DFT-LDA run on BaAgAs (space group P63/mmc), (11-20) surface, 9.0 Å film finished: γ_surf = 0.91 J/m²
DFT (PBE) run on ordered Al0.25In0.75As (space group P-43m, #215) finished: bulk elastic modulus = 46 GPa
DFT-LDA run on MgIn2, (010) thin film, ~9 Å slab cut parallel to {001} of the tetragonal parent structure, with Al occupying the outermost In sites (remark: doubtful) finished: WF = 3.94 eV
r2SCAN meta-GGA run on CuAgCr2Ti2S8 (space group Imm2, #44) finished: net spin moment = 0.43 Bohr magnetons per atom
DFT (PBE) run on MgCdZnO3 (space group Cm, #8), (010) facet, 8.3 Å thin film finished: CBM depth below vacuum = 4.26 eV
SevenNet-0 (machine-learned potential) run on Li2Pd4ZnSn (space group R-3m, #166), neutral antisite palladium on the zinc sublattice, 32-atom supercell, referenced to the pure elements finished: formation energy E_f = 1.25 eV
PET-OMAD-S (machine-learned potential) run on Na3PSe4 (space group P-42_1c, #114) finished: second-order elastic constant C44 = 8.87 GPa, highest Γ-point phonon frequency of the simulation cell = 427.2 1/cm
HSE06@PBE run on stishovite (SiO2) (space group P4_2/mnm, #136), (100) facet, 10.5 Å thin film finished: CBM depth below vacuum = 3.31 eV [observed: SiO2 (amorphous): electron affinity 0.9 eV (298 K)]
PET-OMat-S (machine-learned potential) run on ScPO4 (space group I-4, #82), lead substituting for scandium, 1 out of 4 finished: ΔE_sub = 7.43 eV
DFT (PBEsol) run on LaRu2Si2 (space group I4/mmm), (100) surface, 6.3 Å film finished: WF = 4.15 eV
WC run on rutile MoO2 (space group P42/mnm), (001) surface, 4.0 Å film finished: DOS within ~0.2 eV of E_F = 0.287 states/eV per atom
PBE+D3(BJ) run on ordered GaTe0.25Se0.5S0.25 (space group P3m1, #156), germanium substituting for gallium (site 3 of 4), 1 out of 16 finished: computed energy gap between occupied and unoccupied states = 0.000 eV
PET-OMat-S+D3(BJ) (machine-learned potential) run on PtS2 (space group P-3m1, #164), freestanding sheet, 3 layers thick finished: energy of cleavage = 0.64 J/m²
PBE+D4 run on Na2AgCu3Cl6 (space group P31m, #157) (remark: doubtful) finished: reciprocal of the direction-averaged inverse hole effective mass = 1.055 m0
DFT (PBE) run on Si3CGe2 (space group I-4m2, #119), (100) facet, 3.7 Å layer with hydrogen surface passivation (remark: doubtful: it includes the strain energy of another functional's geometry) finished: γ (relative to bulk and molecular H2) = -0.227 J/m²
DFT (PBE) run on ordered In0.4Ga0.6As (space group Imm2, #44), (100) facet, 4.2 Å thin film finished: ionisation energy = 5.18 eV
PET-OMat-S (machine-learned potential) run on phi-AgIn2 (space group I4/mcm), neutral In-on-Ag antisite, 24-atom cell, Ag-rich finished: formation energy E_f = 0.37 eV
DFT (PBEsol) run on InGa2N3 (space group P3m1, #156), tin substituting for indium (site 1 of 2), 1 out of 6 finished: lattice parameter a = 3.287 angstrom, c-axis lattice parameter = 16.29 angstrom, ⟨d_NN⟩ (dopant site, 4-fold coordination) = 2.054 angstrom, relative variation of the volume per atom = 0.079 %
DFT (PBEsol) run on C49 HfSi2 (space group Cmcm, #63), (001) facet, 3.6 Å thin film finished: WF = 4.35 eV [observed: HfSi2 (Cmcm): work function 4.51 eV (298 K)]
AM05 run on NbV5Sn2 (space group P-4m2, #115) finished: mean atomic volume = 15.4 Å^3/atom
PBE0@PBE run on anatase HfO2 (space group I41/amd), (100) surface, 4.0 Å film finished: CBM depth below vacuum = 2.00 eV [observed: HfO2 (phase not stated): electron affinity 2.7 eV]
r2SCAN meta-GGA run on GeSi9 (space group R3m), neutral Ar interstitial, 40-atom cell (remark: doubtful: the cell, or its vacuum, may be too small for this result) finished: computed width of the largest electronic gap close to E_F = 0.223 eV, computed energy gap between occupied and unoccupied states = 0.223 eV
DFT (PBEsol) run on LaYO3 (space group P3m1, #156), neutral yttrium-site vacancy, 30-atom supercell, referenced to the pure elements finished: formation energy E_f = 13.29 eV
r2SCAN meta-GGA run on Nb2CN (space group R-3m, #166), (11-20) facet, 7.9 Å thin film finished: WF = 3.57 eV